DFT results

- Cl$_8$KLi$_2$Pb$_2$ (space group P$\bar{1}$): AM05 electronic density of states near the Fermi level (within about 0.4 eV) 0.237 states/eV per atom
- C$_3$Ga$_2$V$_5$ (space group R$\bar{3}$m): DFT-r2SCAN ΔE$_f$ -0.63 eV atom⁻¹
- Ba$_2$FeNZn (space group P4/mmm): SevenNet-l3i5 (machine-learned potential) (remark: not the ground state) lowest zone-center optical phonon frequency (negative if imaginary) 48.40 cm⁻¹
- HfZr3Se6Te2 (space group P3m1), at 4.5 GPa: DFT (LDA) electronic density of states near the Fermi level (within about 0.4 eV) 0.254 states/eV per atom
- B$_2$Mn (space group P6/mmm): DFT-r2SCAN electronic density of states near the Fermi level (within about 0.4 eV) 0.144 states/eV per atom, highest spin magnetic moment among all atomic sites 2.993 Bohr magnetons, m$_L$ (most magnetic element) 0.005 Bohr magnetons; vs measured: ordered moment 2.6 μB (for Mn, 77 K)
- Ru$_3$V (space group Pm$\bar{3}$m): MVS electronic density of states near the Fermi level (within about 0.2 eV) 1.103 states/eV per atom, ⟨v$_F$⟩ 4.705 10⁵ m/s
- C$_6$HfSi$_4$Zr (space group Cm), +2% (001) biaxial strain: GW (G₀W₀@r²SCAN) calculated E$_g$ 1.04 eV
- HgLiRbTe$_2$ (space group I$\bar{4}$m2): DFT-PBEsol θ$_D$ from the mean sound velocity 140.1 K
- Ba$_4$CaO$_5$ (space group I4/m): rSCAN atomic volume 19.7 Å^3/atom
- Sb$_2$SnSr$_2$ (space group Immm): vdW-DF3-opt1 electronic density of states near the Fermi level (within about 0.2 eV) 0.385 states/eV per atom
- Ag2FeCuP2O8 (space group P-4): DFT-r2SCAN highest spin magnetic moment among all atomic sites 3.627 Bohr magnetons
- GaIn$_5$P$_4$Sb$_2$ (space group Pmm2), +1.6% (010) biaxial strain: DFT-r2SCAN maximum distance from P to its first-shell neighbors 2.609 Å, lattice strain perpendicular to the (010) planes -0.994 %